Computed values

orthorhombic Br₆CdCs₂Pb (Pmm2) (uniaxial strain ∥ [010]: -1.2%) was studied in LDA, where its first-shell Pb bond distance (max.) equals 2.901 Å and its average lateral strain equals 0.537 %. Within PBEsol, Pb2ZrTiO6 (Pmm2) (-0.8% biaxial strain in the (001) plane) is found to have a first-shell Pb bond distance (max.) of 2.885 Å and a strain perpendicular to the (001) plane of 1.377 %. orthorhombic O₄PbRu (Cmmm) (4 GPa) was studied in PBE, where its first-shell Pb bond distance (max.) equals 2.230 Å and its ΔV/V_0 equals -2.874 %. Within r2SCAN+rVV10, orthorhombic BiNbO₆Pb₂ (Pmm2) (2 GPa) is found to have a first-shell Pb bond distance (max.) of 2.797 Å and a ΔV/V_0 of -3.162 %. Within PBE, orthorhombic MgPb₂S₂Se (Imm2) is found to have a first-shell Pb bond distance (max.) of 3.162 Å. Within PBE, orthorhombic Pb₃S₂Se₂Sn (Pmmm) (uniaxial strain ∥ [100]: -1%) is found to have a first-shell Pb bond distance (max.) of 3.076 Å and an average lateral strain of 0.303 %. Within PBEsol, Pb3S2Se (Immm) (-1.5% uniaxial strain along [100]) is found to have a first-shell Pb bond distance (max.) of 3.032 Å and an average lateral strain of 0.485 %. orthorhombic O₈PbSi₂Zr (Pmmm) (2.5 GPa) was studied in PBE, where its first-shell Pb bond distance (max.) equals 2.131 Å and its ΔV/V_0 equals -1.377 %. orthorhombic CaO₉Pb₂Zr₃ (Amm2) (uniaxial strain ∥ [010]: -1%) was studied in PBEsol, where its first-shell Pb bond distance (max.) equals 2.340 Å and its average lateral strain equals 0.354 %. Within r2SCAN, BaHgPb (C2/m) (+4.5% biaxial strain in the (001) plane) is found to have a first-shell Pb bond distance (max.) of 3.391 Å and a strain perpendicular to the (001) plane of -2.073 %. Within PBEsol, Pb2TiSnO6 (Pmm2) (-0.75% biaxial strain in the (001) plane) is found to have a first-shell Pb bond distance (max.) of 2.851 Å and a strain perpendicular to the (001) plane of 1.100 %. Within PBEsol, orthorhombic LaNbO₆Pb₂ (Pmm2) (uniaxial strain ∥ [001]: -1%) is found to have a first-shell Pb bond distance (max.) of 2.784 Å and an average lateral strain of 0.221 %. Within PBE, orthorhombic Nd₄O₈PbSr (Amm2) is found to have a first-shell Pb bond distance (max.) of 2.394 Å. Within PBE, monoclinic Pb₅S₄Se₂Sn (C2/m) (uniaxial strain ∥ [010]: +1.5%) is found to have a first-shell Pb bond distance (max.) of 3.084 Å and an average lateral strain of -0.451 %. orthorhombic PbSe (lead monoselenide) (Cmcm) (uniaxial strain ∥ [100]: +2.4%) was studied in rev-vdW-DF2, where its first-shell Pb bond distance (max.) equals 3.109 Å and its average lateral strain equals -0.650 %. orthorhombic Pb₄SSe₂Te (Pmm2) (ε_biax = -4.5% in the (001) plane) was studied in rev-vdW-DF2, where its first-shell Pb bond distance (max.) equals 4.198 Å and its strain perpendicular to the (001) plane equals 8.169 %.